Relaxed structures from a DFT study of Ga on As's site near the interface of HfO2 on GaAs(110)

They can include metastable forms and reference structures, such as a clean host or a free molecule. Learned potentials proposed many of the starting structures, and made any amorphous part.

A periodic cell (As47Ga49H4Hf39O78, charge -2), relaxed in HSE06:
217
Lattice="11.3358 0 0 0 12.0234 0 -0.0142 0.5917 27.5038" pbc="T T T"
As 7.038 0.101 0.006
Ga 8.168 2.282 0.06
As 6.854 4.382 0.237
As 1.276 0.098 0.352
Ga 2.836 2.044 0.442
As 1.329 4.027 0.403
Ga 8.706 10.365 0.456
Ga 8.5 6.144 0.592
As 7.337 8.307 0.632
Ga 2.694 10.145 0.57
As 1.335 8.058 0.734
Ga 2.654 5.995 0.767
Ga 5.854 0.187 2.211
As 9.79 2.175 2.171
Ga 11.333 0.228 2.413
As 4.299 2.119 2.422
Ga 11.303 4.076 2.427
Ga 5.663 4.175 2.389
As 4.317 10.24 2.387
As 9.939 6.13 2.54
As 4.315 6.201 2.498
Ga 5.701 8.233 2.487
As 9.946 10.24 2.55
Ga 11.25 8.191 2.683
Ga 8.507 2.158 4.293
As 1.407 0.214 4.434
As 7.065 0.171 4.37
Ga 2.901 2.162 4.439
As 1.437 4.15 4.395
As 7.063 4.146 4.409
Ga 2.846 10.241 4.399
Ga 2.83 6.184 4.468
Ga 8.462 6.151 4.491
As 7.088 8.191 4.489
Ga 8.481 10.218 4.504
As 1.442 8.209 4.554
As 9.896 2.181 6.338
Ga 5.658 0.179 6.393
Ga 0.002 4.172 6.393
Ga 5.65 4.168 6.432
As 4.216 10.214 6.432
Ga 11.331 0.193 6.463
As 4.235 2.169 6.479
As 4.239 6.181 6.467
As 9.908 6.18 6.461
Ga 5.631 8.207 6.457
Ga 11.32 8.197 6.53
As 9.911 10.206 6.496
Ga 8.468 2.181 8.354
As 1.411 4.183 8.387
As 7.043 4.18 8.439
Ga 8.452 6.192 8.448
As 7.042 8.211 8.449
As 7.052 12.194 8.405
As 1.364 0.191 8.502
Ga 2.82 2.17 8.501
Ga 2.82 6.189 8.482
As 1.402 8.191 8.512
Ga 2.794 10.222 8.46
Ga 8.483 10.202 8.503
As 9.9 2.206 10.338
Ga 5.588 4.158 10.446
Ga 11.319 4.211 10.365
As 9.857 6.183 10.438
Ga 5.591 8.248 10.435
Ga 5.615 12.211 10.413
As 4.162 2.165 10.537
As 4.22 6.205 10.487
Ga 11.296 8.162 10.51
As 4.142 10.227 10.487
As 9.912 10.181 10.513
Ga 11.297 12.213 10.559
Ga 8.4 2.26 12.259
As 1.425 4.166 12.312
As 7.158 12.184 12.33
Ga 8.327 6.221 12.368
As 6.972 8.234 12.423
As 6.952 4.211 12.476
Ga 2.834 6.163 12.547
As 1.356 8.14 12.529
Ga 8.497 10.14 12.528
Ga 2.665 10.223 12.526
As 1.325 12.268 12.617
Ga 2.911 2.184 12.761
Ga 5.511 12.245 14.088
As 9.969 2.304 14.184
Ga 11.242 4.473 14.15
Ga 5.246 4.051 14.344
As 9.59 6.218 14.435
Ga 11.153 8.13 14.443
Ga 5.559 8.258 14.445
As 4.097 10.207 14.414
As 4.13 6.262 14.636
Ga 11.149 12.208 14.633
As 9.787 10.181 14.698
Ga 4.005 2.071 14.971
H 8.895 2.397 15.24
O 1.003 4.961 15.515
H 6.589 8.305 15.618
O 6.378 11.41 15.676
O 0.495 7.952 16.307
O 0.143 0.642 16.516
O 6.569 4.566 16.581
Hf 4.396 11.819 16.689
Hf 8.236 5.757 16.84
Hf 1.756 6.168 16.751
O 8.993 3.82 17.199
O 8.761 7.925 17.169
Hf 10.363 9.083 17.298
Hf 7.361 11.669 17.319
O 5.935 1.191 17.381
O 8.543 1.335 17.441
O 3.093 4.689 17.404
O 2.763 10.554 17.442
Hf 10.396 2.251 17.634
Hf 7.016 2.842 17.655
Hf 4.92 5.573 17.724
O 6.567 6.775 17.682
O 3.528 7.262 17.729
O 3.144 0.904 17.819
O 9.052 10.642 17.917
O 5.443 10.562 18.069
Hf 1.277 12.035 18.125
O 1.074 2.33 18.221
O 0.565 5.632 18.196
Hf 3.144 2.871 18.325
O 5.14 3.57 18.392
Hf 3.658 9.129 18.516
O 0.25 10.222 18.614
O 8.77 5.966 18.747
Hf 7.691 7.82 19.01
O 10.684 0.79 19.067
O 10.452 7.919 19.089
O 7.229 11.909 19.404
O 5.519 8.384 19.478
O 7.303 3.127 19.645
O 10.44 3.432 19.615
Hf 10.613 5.883 19.61
O 5.088 5.489 19.834
Hf 9.184 11.589 19.822
O 2.174 8.804 19.87
O 2.251 3.773 19.951
O 1.804 0.591 20.089
O 4.269 2.046 20.12
O 7.877 9.56 20.091
Hf 6.018 10.449 20.168
O 3.871 10.478 20.222
Hf 0.207 8.997 20.376
Hf 0.728 2.372 20.462
Hf 5.496 3.528 20.651
O 7.387 6.956 20.803
O 8.993 1.284 21.02
Hf 8.831 3.396 20.979
O 0.695 6.492 20.997
Hf 5.361 7.011 21.146
O 10.329 10.512 21.09
Hf 3.485 0.494 21.204
O 9.503 5.283 21.233
Hf 2.298 5.202 21.476
O 3.394 7.075 21.491
O 5.478 11.914 21.505
O 10.039 7.992 21.747
Hf 3.114 9.177 21.798
O 5.271 9.004 21.898
O 4.121 4.264 22.035
O 7.253 4.404 22.029
O 0.092 1.344 22.134
O 0.951 3.711 22.061
O 1.151 8.912 22.267
O 5.982 2.326 22.532
Hf 8.25 6.329 22.54
O 8.036 11.284 22.488
O 2.85 1.828 22.553
O 3.078 11.059 22.662
Hf 9.309 9.651 22.761
O 9.328 3.017 22.906
Hf 9.583 0.87 22.983
O 5.955 6.619 23.084
Hf 0.212 7.242 23.08
O 1.762 5.877 23.308
O 7.779 8.419 23.309
Hf 6.352 12.323 23.253
O 10.013 6.051 23.635
Hf 0.961 2.409 23.731
Hf 4.231 3.06 23.75
O 10.263 11.144 23.83
Hf 7.551 3.263 23.927
Hf 5.851 8.729 23.875
O 3.576 8.83 23.96
O 7.869 1.268 24.153
O 10.295 8.597 24.215
O 5.645 10.688 24.248
O 4.673 1.028 24.377
O 7.811 5.371 24.439
O 4.002 5.137 24.564
Hf 3.529 11.459 24.578
O 10.754 1.452 24.682
O 1.799 12.465 24.735
O 2.493 3.249 24.758
O 5.86 3.598 24.899
O 0.217 4.226 24.885
Hf 5.796 5.744 25.067
Hf 2.074 5.262 25.213
O 0.948 7.27 25.159
Hf 9.836 5.076 25.37
O 1.013 9.851 25.398
Hf 0.062 11.691 25.436
O 5.705 7.663 25.513
Hf 2.613 8.549 25.675
O 8.786 3.424 25.791
Hf 10.784 8.578 26.101
O 3.482 10.335 26.32
O 3.163 6.741 26.407
O 9.767 6.771 26.567
O 10.043 10.424 26.618
H 3.869 2.599 26.788
H 6.424 8.846 26.939

A periodic cell (As47Ga49H4Hf39O78, charge -2), relaxed in HSE06:
217
Lattice="11.3358 0 0 0 12.0234 0 -0.0142 0.5917 27.5038" pbc="T T T"
As 7.026 0.096 0.012
Ga 8.149 2.28 0.062
As 6.834 4.373 0.23
As 1.27 0.089 0.362
Ga 2.835 2.027 0.446
As 1.336 4.01 0.408
Ga 8.69 10.357 0.452
Ga 8.489 6.118 0.591
As 7.333 8.289 0.631
Ga 2.686 10.135 0.576
As 1.34 8.044 0.75
Ga 2.657 5.977 0.756
Ga 5.847 0.183 2.211
As 9.784 2.169 2.173
Ga 11.322 0.221 2.413
As 4.298 2.116 2.425
Ga 11.301 4.068 2.42
Ga 5.664 4.169 2.381
As 4.317 10.234 2.389
As 9.933 6.121 2.542
As 4.318 6.195 2.489
Ga 5.7 8.227 2.486
As 9.936 10.232 2.546
Ga 11.239 8.183 2.678
Ga 8.506 2.157 4.289
As 1.405 0.211 4.43
As 7.063 0.171 4.369
Ga 2.893 2.163 4.424
As 7.062 4.144 4.409
As 1.432 4.15 4.395
Ga 2.825 6.184 4.442
Ga 2.843 10.238 4.391
Ga 8.459 6.148 4.489
As 1.439 8.207 4.542
As 7.085 8.188 4.495
Ga 8.475 10.216 4.495
As 9.902 2.182 6.333
Ga 5.651 0.183 6.378
Ga 0 4.177 6.391
Ga 5.645 4.173 6.419
As 4.233 6.184 6.443
As 4.213 10.217 6.428
Ga 0 0.191 6.453
As 4.23 2.175 6.459
As 9.908 6.185 6.46
Ga 5.626 8.208 6.461
Ga 11.318 8.203 6.506
As 9.911 10.209 6.482
Ga 8.469 2.19 8.335
As 7.055 0.18 8.384
As 1.395 4.192 8.4
As 7.05 4.189 8.423
Ga 2.808 6.199 8.439
Ga 8.453 6.202 8.44
As 1.366 0.193 8.499
Ga 2.808 2.182 8.46
As 1.397 8.205 8.486
As 7.046 8.217 8.456
Ga 2.803 10.224 8.455
Ga 8.478 10.211 8.476
As 9.872 2.215 10.34
Ga 5.611 4.185 10.428
Ga 11.289 4.221 10.377
As 4.238 6.218 10.418
As 9.855 6.208 10.436
Ga 5.622 12.213 10.38
As 4.193 2.181 10.46
Ga 5.637 8.239 10.471
Ga 11.278 8.198 10.461
As 4.176 10.22 10.478
As 9.877 10.204 10.499
Ga 11.279 12.223 10.536
Ga 8.361 2.281 12.257
As 1.436 4.192 12.301
As 7.107 12.208 12.336
Ga 2.826 6.204 12.418
Ga 8.425 6.215 12.434
As 1.363 8.18 12.44
As 6.964 4.264 12.478
As 6.994 8.21 12.505
Ga 2.688 10.247 12.485
Ga 8.465 10.164 12.521
Ga 2.902 2.208 12.593
As 1.334 12.28 12.571
As 9.971 2.271 14.133
Ga 5.475 12.161 14.105
Ga 0.028 4.339 14.248
Ga 5.258 4.171 14.337
Ga 11.19 8.179 14.356
As 9.768 6.147 14.488
As 4.02 6.311 14.527
Ga 5.493 8.282 14.487
As 4.01 10.214 14.465
As 9.781 10.177 14.65
Ga 11.148 12.187 14.572
Ga 4.064 2.115 14.721
H 8.98 2.368 15.268
O 6.356 11.445 15.659
O 1.188 4.404 15.765
H 6.416 8.215 15.751
O 0.612 8.073 16.155
O 0.109 0.672 16.443
O 6.57 4.621 16.541
Hf 1.862 6.375 16.662
Hf 4.337 11.931 16.744
Hf 2.387 3.091 16.789
Hf 8.335 5.723 16.903
O 8.849 7.817 17.058
O 8.947 3.718 17.167
O 3.177 4.8 17.329
Hf 10.387 9.101 17.263
O 2.918 1.165 17.401
O 5.85 1.174 17.416
O 8.439 1.241 17.431
Hf 7.28 11.583 17.357
O 2.764 10.722 17.523
Hf 10.257 2.146 17.607
O 3.418 7.347 17.602
Hf 6.952 2.833 17.653
Hf 5.042 5.55 17.833
O 9.005 10.567 17.9
O 0.546 6.09 17.998
O 6.772 6.675 17.977
O 0.911 2.474 18.079
O 5.375 10.585 18.062
Hf 1.248 12.081 18.104
O 5.263 3.647 18.439
Hf 3.585 9.166 18.534
O 0.302 10.191 18.536
O 9.12 5.823 18.717
O 10.65 0.706 19.009
Hf 8.16 7.722 19.124
O 10.228 8.105 19.107
O 7.196 11.841 19.424
O 5.231 8.414 19.514
O 7.333 3.062 19.642
O 10.396 3.334 19.625
Hf 10.974 5.475 19.648
Hf 9.152 11.566 19.848
O 1.481 4.376 19.895
O 4.917 5.529 19.875
O 2.154 8.784 19.897
O 1.848 0.725 19.978
O 7.813 9.483 20.119
Hf 5.962 10.39 20.189
O 3.793 10.543 20.24
O 4.379 1.972 20.262
Hf 0.182 8.917 20.384
Hf 0.791 2.455 20.459
Hf 5.461 3.509 20.567
O 7.378 6.884 20.778
O 8.984 1.253 21.021
Hf 8.804 3.388 21.002
O 0.649 6.653 20.993
Hf 5.357 7.071 21.103
O 10.316 10.466 21.066
Hf 3.507 0.482 21.189
O 9.568 5.262 21.205
Hf 2.32 5.276 21.525
O 5.488 11.85 21.549
O 3.403 7.109 21.595
O 9.957 7.982 21.79
Hf 3.085 9.194 21.825
O 5.272 9.044 21.912
O 4.046 4.191 21.966
O 7.269 4.408 22.034
O 0.084 1.401 22.088
O 1.139 3.643 22.148
O 1.112 8.955 22.293
Hf 8.272 6.308 22.522
O 8.052 11.291 22.493
O 2.868 1.759 22.612
O 6.025 2.318 22.595
O 3.078 11.056 22.696
Hf 9.286 9.66 22.778
O 9.314 3.008 22.922
Hf 9.593 0.878 22.985
O 5.951 6.635 23.066
Hf 0.164 7.288 23.111
O 1.678 5.915 23.315
O 7.764 8.425 23.325
Hf 6.362 12.323 23.276
O 10.017 6.03 23.641
Hf 4.234 3.043 23.723
Hf 1.031 2.331 23.762
O 10.29 11.143 23.814
Hf 7.533 3.247 23.937
Hf 5.847 8.733 23.884
O 3.564 8.84 23.978
O 7.894 1.251 24.181
O 10.254 8.605 24.256
O 5.654 10.686 24.288
O 4.692 1.026 24.415
O 7.808 5.362 24.431
O 3.974 5.159 24.464
Hf 3.553 11.454 24.594
O 10.77 1.433 24.681
O 2.525 3.235 24.799
O 1.801 12.445 24.767
O 5.836 3.621 24.907
O 0.227 4.206 24.908
Hf 5.773 5.752 24.999
Hf 2.065 5.245 25.193
O 0.921 7.278 25.191
Hf 9.84 5.052 25.369
O 0.999 9.835 25.424
Hf 0.051 11.669 25.444
O 5.684 7.655 25.515
Hf 2.604 8.541 25.682
O 8.781 3.414 25.812
Hf 10.773 8.56 26.131
O 3.473 10.322 26.34
O 3.152 6.715 26.395
O 9.763 6.741 26.583
O 10.031 10.422 26.631
H 3.884 2.563 26.811
H 6.409 8.806 26.945

A periodic cell (As48Ga48H4Hf39O78), relaxed in r2SCAN:
217
Lattice="11.3358 0 0 0 12.0234 0 -0.0142 0.5917 27.5038" pbc="T T T"
As 7.051 0.12 0.014
Ga 8.19 2.29 0.118
As 1.294 0.116 0.336
As 6.874 4.395 0.268
Ga 2.865 2.058 0.449
As 1.357 4.045 0.436
Ga 8.704 10.384 0.49
Ga 8.5 6.171 0.628
As 7.34 8.327 0.647
Ga 2.702 10.157 0.574
As 1.336 8.081 0.729
Ga 2.663 6.028 0.797
Ga 5.867 0.192 2.222
As 9.825 2.184 2.195
Ga 0.033 0.233 2.414
As 4.321 2.126 2.431
Ga 5.674 4.185 2.418
As 4.333 10.246 2.388
Ga 11.323 4.092 2.451
As 4.336 6.215 2.517
Ga 5.718 8.245 2.512
As 9.959 6.144 2.557
As 9.974 10.254 2.561
Ga 11.272 8.203 2.694
Ga 8.53 2.161 4.309
As 1.442 0.216 4.441
As 7.096 0.172 4.373
As 1.472 4.156 4.41
As 7.095 4.152 4.425
Ga 2.877 10.241 4.411
Ga 2.928 2.164 4.451
Ga 2.863 6.19 4.493
Ga 8.49 6.158 4.508
As 7.12 8.198 4.507
Ga 8.514 10.223 4.515
As 1.473 8.21 4.562
As 9.936 2.18 6.347
Ga 5.697 0.172 6.39
Ga 0.037 4.173 6.399
Ga 5.691 4.169 6.446
As 4.26 10.207 6.442
Ga 0.03 0.189 6.465
As 4.281 2.167 6.484
As 4.285 6.182 6.493
As 9.947 6.179 6.473
Ga 0.024 8.193 6.538
Ga 5.681 8.204 6.483
As 9.955 10.2 6.502
Ga 8.516 2.178 8.358
As 1.464 4.182 8.387
As 7.116 12.18 8.39
Ga 2.853 2.161 8.483
As 7.093 4.176 8.455
Ga 2.872 6.187 8.504
Ga 8.512 6.182 8.464
As 1.451 8.179 8.523
As 7.098 8.2 8.483
Ga 2.841 10.208 8.46
Ga 8.546 10.185 8.511
As 1.416 12.2 8.502
As 9.972 2.19 10.337
Ga 0.062 4.186 10.366
Ga 5.631 4.17 10.446
Ga 5.676 12.181 10.37
As 4.243 2.147 10.501
As 4.264 6.203 10.532
As 9.93 6.162 10.458
Ga 0.047 8.134 10.536
Ga 5.649 8.231 10.466
As 4.198 10.21 10.491
As 9.994 10.155 10.524
Ga 0.024 12.201 10.551
Ga 8.492 2.257 12.254
As 1.523 4.156 12.326
As 7.259 12.17 12.257
As 7.033 4.178 12.439
Ga 8.38 6.206 12.362
As 7.021 8.221 12.472
Ga 8.565 10.115 12.511
Ga 2.724 10.194 12.514
Ga 2.916 2.12 12.604
As 1.44 8.105 12.579
Ga 2.959 6.133 12.652
As 1.364 12.226 12.651
Ga 5.634 12.062 13.972
Ga 11.301 4.464 14.124
As 10.008 2.323 14.198
As 9.669 6.229 14.407
Ga 11.162 8.185 14.427
As 4.121 10.198 14.448
Ga 5.687 4.143 14.513
Ga 5.635 8.23 14.52
As 4.331 2.045 14.609
Ga 11.137 12.226 14.644
As 9.782 10.202 14.702
As 4.292 6.159 14.751
H 8.952 2.431 15.271
O 1.141 4.971 15.417
H 6.573 8.453 15.748
O 6.395 11.557 15.665
O 7.014 4.158 15.957
O 0.4 7.984 16.317
O 0.113 0.71 16.517
Hf 8.328 5.633 16.729
Hf 4.408 11.895 16.693
Hf 1.529 6.19 16.802
O 8.649 7.941 17.198
O 9.093 3.856 17.301
Hf 10.269 9.083 17.332
Hf 7.383 11.725 17.336
O 5.882 1.217 17.444
O 6.517 6.328 17.45
O 2.737 10.707 17.445
O 3.098 1.14 17.529
O 8.529 1.384 17.509
Hf 6.925 2.905 17.608
O 3.192 7.421 17.595
Hf 10.417 2.354 17.667
O 2.869 4.871 17.68
O 5.078 3.785 17.863
O 9.056 10.706 17.883
O 0.207 5.478 18.03
Hf 4.618 5.905 17.965
O 5.396 10.567 18.055
Hf 1.278 12.142 18.078
O 1.078 2.428 18.229
Hf 3.181 2.994 18.403
Hf 3.549 9.205 18.477
O 0.188 10.318 18.64
O 8.701 5.977 18.727
Hf 7.434 7.625 18.893
O 10.561 7.901 19.037
O 10.748 0.873 19.108
O 5.256 7.913 19.207
O 7.257 11.896 19.417
O 7.176 3.234 19.639
Hf 10.525 5.896 19.627
O 10.411 3.435 19.683
Hf 9.27 11.676 19.749
O 4.907 5.307 19.944
O 2.12 8.849 19.858
O 7.64 9.367 19.857
O 1.901 0.659 20.017
O 4.348 2.134 20.033
O 2.231 3.738 20.059
Hf 6.006 10.488 20.148
O 3.895 10.45 20.184
Hf 0.156 9.048 20.366
Hf 0.703 2.375 20.495
O 7.256 6.871 20.782
Hf 5.528 3.489 20.927
O 8.941 1.281 20.998
Hf 8.77 3.39 20.965
O 0.659 6.42 21.003
O 10.213 10.53 21.076
Hf 3.504 0.559 21.221
O 9.401 5.287 21.223
Hf 5.254 6.89 21.206
Hf 2.248 5.176 21.546
O 3.292 7.068 21.502
O 5.478 11.941 21.49
O 10.013 8.005 21.712
O 5.259 8.926 21.774
Hf 3.082 9.179 21.77
O 0.082 1.292 22.135
O 0.867 3.703 22.118
O 7.201 4.37 22.106
O 4.087 4.271 22.192
O 1.111 8.921 22.25
O 2.859 1.852 22.545
Hf 8.179 6.323 22.545
O 7.961 11.227 22.496
O 5.918 2.283 22.59
O 3.064 11.076 22.607
Hf 9.269 9.627 22.78
O 9.3 2.991 22.884
Hf 9.554 0.84 22.96
O 5.875 6.569 23.119
Hf 0.186 7.241 23.084
O 7.73 8.377 23.268
Hf 6.326 12.282 23.287
O 1.735 5.873 23.364
O 9.977 6.049 23.609
Hf 0.882 2.424 23.764
Hf 5.791 8.69 23.84
O 10.231 11.13 23.823
Hf 4.189 3.043 23.896
O 3.546 8.811 23.911
Hf 7.59 3.24 24.027
O 7.853 1.228 24.164
O 10.258 8.582 24.222
O 5.587 10.644 24.21
O 4.633 0.996 24.433
O 7.784 5.395 24.47
Hf 3.458 11.45 24.564
O 10.68 1.449 24.684
O 3.978 5.086 24.709
O 1.748 12.483 24.695
O 2.413 3.231 24.802
O 5.872 3.574 24.947
O 0.161 4.238 24.919
Hf 5.78 5.732 25.154
O 0.915 7.277 25.172
Hf 2.029 5.266 25.283
Hf 9.799 5.125 25.383
O 0.996 9.869 25.366
Hf 0.022 11.696 25.442
O 5.689 7.677 25.507
Hf 2.594 8.553 25.662
O 8.781 3.43 25.794
Hf 10.77 8.596 26.118
O 3.469 10.332 26.297
O 3.15 6.775 26.422
O 9.759 6.802 26.586
O 10.036 10.443 26.626
H 3.89 2.635 26.785
H 6.42 8.882 26.958
